Calculated properties

- Sn3Si4Ge7 (R3m), R3m order with 43% unlike pairs: PBEsol energy of formation 0.08 eV/atom
- Pb2Sn3O8 (C2/m): SevenNet-l3i5 (machine-learned potential) volume 16.2 Å³/atom